## Ta3WO6 in R3, no. 146
DFT-PBEsol results
computed band gap: 0.00 eV

## L12 TiPd3 in Pm-3m, +1.5% biaxial strain in the (111) plane
DFT-r2SCAN results
remark: without LO-TO splitting
highest zone-center phonon: 211 cm⁻¹

## BeCdZn2Se4 in Pmm2, no. 25
DFT-PBEsol results
hole mass (harmonic mean over directions): 0.256 m_e
shear modulus (Hill average): 27.47 GPa
Young's modulus (Hill average): 72.15 GPa
Poisson's ratio (Hill average): 0.313
longitudinal speed of sound in a polycrystal: 4.360 km/s

## HfPdAgAl in F-43m
DFT-PBEsol results
remark: without LO-TO splitting
highest zone-center phonon: 227 cm⁻¹

## Ga2PBi in I-42d, no. 122
DFT-r2SCAN results
lowest optical phonon at the zone centre (negative if imaginary): 54.27 cm⁻¹

## LiCu3 in Pm-3m, no. 221, sheared by +1.2% between the [110] and [001] axes
DFT-PBEsol results
density of states within about 0.2 eV of the Fermi level: 0.345 states/eV per atom
energy relative to the unstrained cell: 0.323 meV/atom
shear stress: 0.786 GPa

## Hf2AlSi2 in Immm, no. 71, (010) plane strained biaxially by +1.6%
DFT-HSE06 results
volume: 16.9 Å³ per atom

## GaAl2N3 in I-4m2, no. 119, uniaxially strained by +0.8% along [100]
DFT-r2SCAN results
remark: without LO-TO splitting
highest zone-center phonon: 783 cm⁻¹

## LaInSe3 in P2_1/m, no. 11
DFT-r2SCAN results
electron effective mass: 0.87 electron masses

## MgHf3O4 in Pm-3m, no. 221, in the unit cell of MgHf3N4
DFT-r2SCAN results
mean distance to the nearest neighbour: 2.243 Å
mean distance from the O site to its 6 nearest neighbours: 2.243 Å

## Ba2MgInAu4Zn4 in C2/m, no. 12
vdW-DF-cx results
remark: doubtful: it includes the strain energy of another functional's geometry
formation energy: -0.45 eV per atom

## CuNiGaAl in P4mm, no. 99
DFT-r2SCAN results
resistivity times mean free path, ρλ (in the basal plane): 9.613 10⁻¹⁶ Ω m²
resistivity times mean free path, ρλ (along c): 12.76 10⁻¹⁶ Ω m²

## LaCuNiGe2 in I-4m2
DFT-PBEsol results
lowest optical phonon at the zone centre (negative if imaginary): 49.00 cm⁻¹
resistivity from phonons at 300 K (in the basal plane): 20.37 μΩ cm
resistivity from phonons at 300 K (along c): 11.18 μΩ cm
electron-phonon coupling constant λ: 0.349
electrons' mean free path at 300 K: 8.509 nm

## CaNiN in P4_2/mmc, no. 131
HSE12s results
density of states within about 0.2 eV of the Fermi level: 0.409 states/eV per atom

## Li2BiSbSe4 in P2/m, no. 10
rev-vdW-DF2 results
volume: 24.2 Å³ per atom

## ZnSe in R3m, no. 160, (0001) plane strained biaxially by +1%
PET-OMat-S (machine-learned potential) results
lowest optical phonon at the zone centre (negative if imaginary): 43.79 cm⁻¹

## Ag2InGaTe4 in I-4, no. 82, at 8 GPa
DFT-HSE06 results
lattice constant a: 6.183 Å
lattice constant c: 11.89 Å
density: 6.653 g/cm³
mean distance to the nearest neighbour: 2.594 Å
shortest distance from Ga to its first shell of neighbours: 2.542 Å
longest distance from Ga to its first shell of neighbours: 2.542 Å

## In2GaP3 in I-4m2, no. 119, (001) plane strained biaxially by -2.25%
DFT-HSE06 results
computed band gap: 1.71 eV

## CsCl-type TiAl
r2SCAN+rVV10 results
remark: doubtful: it includes the strain energy of another functional's geometry
energy relative to the P4/mmm structure: 140.2 meV/atom

## Pt8AgAu in P2/m
DFT-PBEsol results
bulk modulus: 254 GPa

## In2Ti2O7 in C2/m, no. 12
MACE-MPA-0 (machine-learned potential) results
remark: without LO-TO splitting
highest zone-center phonon: 811 cm⁻¹

## Pd2NiGa in P4/mmm, no. 123
PBEsol+SOC results
magnetic moment: 0.13 μB per atom

## PbZn5S4Te2 in Cm
DFT-PBEsol results
formation energy: -0.53 eV per atom

## Cu3Ga2 in C2/m, no. 12
DFT-HSE06 results
density of states within about 0.2 eV of the Fermi level: 0.231 states/eV per atom